Formula  Symmetry  Method  Remark  Enthalpy of formation [eV/atom]
Li2LaBiSe4  P2/m, #10  SOGGA  doubtful: it includes the strain energy of another functional's geometry  -1.17
Ta4Nb7Mo  I4/mmm, #139  BEEF-vdW  -  -0.02
Rb2Li2SnO4  C2/m, #12  DFT-LDA  doubtful: it includes the strain energy of another functional's geometry  -2.00
Mg2PbGeAs4  I-4, #82  WC  -  -0.16
Zr2PtS4Se2  P3m1, #156  optB88-vdW  doubtful: it includes the strain energy of another functional's geometry  -1.26
AgCu2Bi  Pmmn, #59  r2SCAN+SOC  doubtful: it includes the strain energy of another functional's geometry  0.23
Ta2WNbC4  Cmmm, #65  HSE  doubtful: it includes the strain energy of another functional's geometry  -0.48
GeC7  P-43m, #215  RPA@r2SCAN  -  0.68
Zr2Si3  Fdd2, #43  rSCAN  doubtful: it includes the strain energy of another functional's geometry  -0.63
Hf2V2C3N  Pmmm, #47  BEEF-vdW  -  -0.75
Hf2AlN MAX phase  -  r²SCAN  -  -1.17
ZrNiGe  P6_3mc, #186  PET-OMat-S (machine-learned potential)  -  -0.78
MgNbVO2F8  Cm, #8  BEEF-vdW  -  -3.09
Ba2Al7Ge  P-4m2, #115  optB88-vdW  -  -0.37
PtCu2Sn2  P-6m2  r²SCAN  -  -0.08
Pt5In  P-62m, #189  r2SCAN+D3(BJ)  -  -0.23
AgHfVO5  C2/c, #15  GGA-PBEsol  -  -2.35
RbAuSe2  P4/mbm, #127  r²SCAN  -  -0.72
Ti6Mn3Tl2In  Cmmm, #65  DFT-LDA  doubtful: it includes the strain energy of another functional's geometry  -0.19
TiIrGeSi  Cmmm, #65  SevenNet-l3i5 (machine-learned potential)  -  -0.50
InGaB3P5  Cm  DFT-LDA  doubtful: it includes the strain energy of another functional's geometry  -0.15
Ca5Sb2OTe  P4/mmm, #123  DFT-LDA  -  -1.79
dihafnium nitride  P-3m1, #164  vdW-DF-cx  doubtful: it includes the strain energy of another functional's geometry  -1.37
Rb2ZrClI4Br  I4mm, #107  GGA-PBEsol  -  -1.57
GeSbS3  R-3, #148  r2SCAN+D3(BJ)  doubtful: the reference from which the result counts may be unsound  -0.34
Zr2TaN3  Immm  DFT-LDA  doubtful: it includes the strain energy of another functional's geometry  -1.89
BaSn2Te3  P-3m1, #164  PET-OMat-S (machine-learned potential)  -  -0.75
Hf2ZrPd3Zn6  Imm2, #44  HSE  -  -0.50
CoAg7  I4/mmm, #139  MACE-MPA-0 (machine-learned potential)  not the ground state  0.18
TiHfPtSe6  P312  optB88-vdW  -  -0.95
Sc2HfAlN  P4/mmm  DFT-LDA  -  -1.20
Ba8Sb3As  Amm2  GGA-PBEsol  -  -0.89